{"compound": "TiCuSiP", "space_group": "P4/nmm", "method": "RPA@r2SCAN", "ΔEf [eV/atom]": -0.55}
{"compound": "Au2InBi2", "space_group": "P6_3/mmc", "method": "DFT-PBEsol", "ΔEf [eV/atom]": -0.07}